Calculated properties

GW (G₀W₀@LDA) gives hafnium(IV) silicate (HfSiO4) in Cmmm, No. 65 a calculated band gap Eg of 4.12 eV. Experiment gives HfSiO4 (amorphous) a band gap of 6.0 eV.